DFT results

24R-SiC [R3m] was studied in mBJ, where its mean electron mass equals 0.51 m_e. As measured, SiC (α, P63mc) has an electron mass of 0.6 m_e (averaged effective mass).

Mg [No. 225] was studied in optB88-vdW, where its bulk modulus equals 32 GPa. In the lab, Mg (hcp, P63/mmc) shows a bulk modulus of 36 GPa.

AlGa2P3O12 [No. 5] (+2% uniaxial strain along [010]) was studied in PBE, where its energy relative to the unstrained cell equals 0.696 meV/atom and its uniaxial stress, positive in tension equals 1.053 GPa.

Within RPBE, TiSi2O6 [No. 5] (-0.75% biaxial strain in the (001) plane) is found to have a hole mass (harmonic mean over directions) of 2.886 m_e, an energy relative to the unstrained cell of 0.359 meV/atom and a mean in-plane stress, positive in tension of -0.520 GPa.

Within PW91, Zr3TiN2 [No. 38] is found to have a density of states within about 0.4 eV of the Fermi level of 0.538 states/eV per atom.

Within LDA, Na2CaH2Cl2 [No. 123] is found to have a volume of 21.3 Å³/atom.

MnP-type NiSi [No. 62] (+1.2% uniaxial strain along [001]) was studied in PBE, where its density of states within about 0.2 eV of the Fermi level equals 0.302 states/eV per atom, its energy relative to the unstrained cell equals 0.643 meV/atom and its uniaxial stress, positive in tension equals 1.391 GPa.

Within rev-vdW-DF2, 2H-WSSe [No. 186] (+1% biaxial strain in the (0001) plane) is found to have an energy relative to the unstrained cell of 2.882 meV/atom and a mean in-plane stress, positive in tension of 2.479 GPa.

Within PBEsol, Mg2SnSe3 [No. 71] (remark: without LO-TO splitting) is found to have a top optical phonon of 237 cm-1.

Within PET-OMat-S (machine-learned potential), Mo3CrN4 [No. 12] is found to have a shear modulus (Hill average) of 192.3 GPa, a Young's modulus (Hill average) of 476.0 GPa, a Poisson's ratio (Hill average) of 0.238, a longitudinal speed of sound in a polycrystal of 8.109 km/s, a transverse speed of sound in a polycrystal of 4.757 km/s and an elastic Debye temperature of 737.0 K.

WMoN2 [No. 187] (P-6m2 order with 25% unlike pairs) was studied in r2SCAN, where its density of states within about 0.4 eV of the Fermi level equals 0.548 states/eV per atom.

Within PBEsol, WC-type MoN is found to have a density of states within about 0.2 eV of the Fermi level of 0.533 states/eV per atom and a mean Fermi velocity of 6.388 10⁵ m/s.

Ge3Si3N8 [No. 5] was studied in PET-OMat-S (machine-learned potential), where its shear modulus (Hill average) equals 126.9 GPa and its Young's modulus (Hill average) equals 318.2 GPa.

Sc5YN6 [No. 12] was studied in PBEsol, where its shortest distance from Y to its first shell of neighbours equals 2.327 Å and its longest distance from Y to its first shell of neighbours equals 2.334 Å.

InGaAlAs3 [No. 8] (Cm order with 57% unlike pairs) was studied in LDA, where its volume equals 23.9 Å³/atom.

Within PBE, Sr2OI2 [No. 72] (+1% biaxial strain in the (100) plane, other dimensions held) is found to have a calculated band gap of 3.24 eV.